At the r2SCAN+D3(BJ) level, a neutral As vacancy in a sheet of GeAsSe (24-atom cell) (remark: doubtful) shows a vacuum work function of 4.74 eV.